AM05 run on MnFe2Al4 (#166), pressurized to 20 GPa (remark: doubtful) finished: density of states within about 0.4 eV of the Fermi level = 0.854 states/eV per atom, spin polarisation near the Fermi level = -5.35 %, largest spin moment on one atom = 2.493 μB
r²SCAN run on MnIr4CuAl2 (P4/mmm), on the lattice of MnIr4CuGa2 finished: density of states within about 0.4 eV of the Fermi level = 0.602 states/eV per atom, largest spin moment on one atom = 3.665 μB
SCAN run on Fe3Si4 (C2/m), spins ferromagnetic finished: density of states within about 0.4 eV of the Fermi level = 0.463 states/eV per atom, spin polarisation near the Fermi level = -20.08 %, largest spin moment on one atom = 1.931 μB
r²SCAN run on BaPb3 (#166) finished: density of states within about 0.4 eV of the Fermi level = 0.470 states/eV per atom